Calculated properties

a-Si₀.₈₁Y₀.₁₉O₁.₉₀₅ was studied in HSE (remark: a learned potential made the glass), where its computed gap with tail states equals 5.919 eV.